Crystal  Space group  Functional  Density of states within about 0.2 eV of the Fermi level [states/eV per atom]  Mean Fermi velocity [10⁵ m/s]
molybdenum zinc carbide Mo2ZnC  P-6m2  DFT-HSE06  0.297  3.367